Computed values

formula	system	theory	result
the reaction CH3C(O)CHCCH2* → CH3C(O)CHCCH* + H* on Al/Ir-terminated IrAl(110)	-	rev-vdW-DF2	breaking C-H bond distance at the TS 1.49 angstrom; absolute value of the transition-state imaginary frequency, frozen slab 821 cm-1; net QTAIM charge on the adsorbate in the transition state -1.32 e; zero-point energy correction to the forward activation energy -0.14 eV
reaction Ru(tmm)(CO)3* + O* → Ru(CH2C(CH)CH2)(CO)3* + OH* on Ru(0001)	tmm: trimethylenemethane	rev-vdW-DF2	breaking C-H bond distance at the TS 1.47 angstrom; r(H···O) of the newly forming bond in the transition structure 1.30 angstrom; absolute value of the transition-state imaginary frequency, frozen slab 1571 cm-1; net QTAIM charge on the adsorbate in the transition state -1.74 e; zero-point energy correction to the forward activation energy -0.15 eV